Simulation summary

Calculations on tetragonal AlIn3Zn4La2 (#115) with r2SCAN meta-GGA yield an imaginary part of the dielectric constant due to interband transitions at 3 eV of 17 and an imaginary part of the dielectric constant due to interband transitions at 5 eV of 6.4.